First-principles data

r2SCAN+rVV10 predicts that a short-circuited LaNiO<sub>3</sub>(001)/Hf<sub>0.5</sub>Zr<sub>0.5</sub>O<sub>2</sub>(001)/LaNiO<sub>3</sub>(001) capacitor with a polar Pca2_1 film and NiO<sub>2</sub>-terminated electrodes (8 cation planes thick, ordered alloy, cubic perovskite LaNiO3 strained to fit the film, abrupt single-domain model, polarization counted from cubic fluorite, at the interface that the polarization points toward) (remark: not checked against measurements; the electrode is strained by up to 6.2%; an electrode reconstructed) has an area-normalised count of contacts from film zirconium to electrode lanthanum of 3.8 per nm², a closest Zr(film)···La(electrode) contact of 4.11 Å and an interatomic distance averaged over Zr(film)···La(electrode) contacts of 4.11 Å.